Simulation summary

LiMgSb (P63mc) by PET-OMat-S+D3(BJ) (machine-learned potential) -> volume 22.8 A^3/atom
ScGaN2 (P4/nmm), in the ScAlN2 lattice by GGA-PBEsol -> calculated direct gap Eg,dir 0.213 eV
ZnCN2 (C2/m) by GGA-PBEsol -> low-frequency dielectric constant 17.0
Pt3Zn (P-6m2) by GGA-PBEsol -> E_form -0.24 eV/atom
MnGeO3 (Pmma) by DFT-LDA (remark: not the ground state) -> calculated VBM–CBM gap 0.00 eV
KNaIn2I3Br (Pm) by SCAN (remark: doubtful: it includes the strain energy of another functional's geometry) -> E_form -1.19 eV/atom
FrNaHgS2 (I-4m2) by TASK -> conduction-band effective mass 0.30 m_e
Sr2TiAlO6 (Fm-3m) by GGA-PBEsol -> incompressibility 173 GPa
SnSi7 (Pmm2) by GW (G0W0@HSE06) -> calculated direct gap Eg,dir 1.101 eV
ZrTaSi (I4/mmm) by PET-OMAD-S (machine-learned potential) -> volume 17.8 A^3/atom
HfCo2Ga (Fm-3m), -2% uniaxial strain along [111] by r²SCAN -> electronic DOS in a window of about ±0.2 eV centered on the Fermi energy 0.325 states/eV per atom, ⟨vF⟩ 4.448 10⁵ m/s, spin polarization P close to the Fermi level 78.59 %, maximum local spin moment 0.753 μ_B, strain energy Es 4.680 meV atom⁻¹, uniaxial tensile stress (negative in compression) -5.804 GPa
Ti4V4C3N (I4mm) by BEEF-vdW -> E_form -0.72 eV/atom
AlBP2 (R3m) by PBEsol+D3(BJ) -> calculated VBM–CBM gap 0.23 eV
Sc2GaAlN4 (I-4) by GGA-PBEsol -> volume 12.5 A^3/atom
MgP2 (Pna21) by HISS+SOC -> calculated VBM–CBM gap 2.32 eV
HfIn5Pt4 (C2/m) by r²SCAN -> incompressibility 131 GPa